Calculated properties

B1 ScS; HSE; density of states within about 0.4 eV of the Fermi level 0.395 states/eV per atom
La2YInN (P4/mmm); HSEsol; density of states within about 0.4 eV of the Fermi level 0.347 states/eV per atom
ordered InAs0.25P0.75 (Pm-3m); r²SCAN; density of states within about 0.4 eV of the Fermi level 0.485 states/eV per atom; highest zone-centre vibration of the computed cell 246.4 cm⁻¹; energy of mixing from InP and InAs in the Fm-3m structure 8.981 meV/atom
Au2TeS (Cmc21); GGA-PBEsol; density of states within about 0.4 eV of the Fermi level 0.223 states/eV per atom
MgZrBi (P4/nmm); r²SCAN+SOC; density of states within about 0.4 eV of the Fermi level 0.436 states/eV per atom
LaW2SiGeC (P4mm); GGA-PBEsol; density of states within about 0.4 eV of the Fermi level 0.443 states/eV per atom; highest zone-centre vibration of the computed cell 743.8 cm⁻¹; energy of mixing from LaW2Si2C and LaW2Ge2C in the P4/mmm structure -6.146 meV/atom
Ni3PdCd8 (Pm-3m), on the lattice of Ni3PdIn8; WC (remark: doubtful); density of states within about 0.4 eV of the Fermi level 0.461 states/eV per atom
Y4CuIr3 (Im-3m); GGA-PBEsol; density of states within about 0.4 eV of the Fermi level 0.497 states/eV per atom; highest zone-centre vibration of the computed cell 200.9 cm⁻¹; energy of mixing from YIr and YCu in the Pm-3m structure -30.94 meV/atom
CMo2 (P-3m1); vdW-DF-cx; density of states within about 0.4 eV of the Fermi level 0.516 states/eV per atom
MnAl2 (P4/mmm); HSE03; density of states within about 0.4 eV of the Fermi level 0.376 states/eV per atom; spin polarisation near the Fermi level -18.05 %; largest spin moment on one atom 3.580 μB
CoRh2Ni3Zn6 (Immm); GGA-PBEsol; density of states within about 0.4 eV of the Fermi level 0.579 states/eV per atom; shear modulus (Hill average) 72.47 GPa; Young's modulus (Hill average) 192.2 GPa; highest zone-centre vibration of the computed cell 271.8 cm⁻¹; energy of mixing from RhNiZn2 and CoNiZn2 in the Fm-3m structure 3.364 meV/atom; Poisson's ratio (Hill average) 0.326
TaW2Ti (Imm2); r²SCAN; density of states within about 0.4 eV of the Fermi level 0.867 states/eV per atom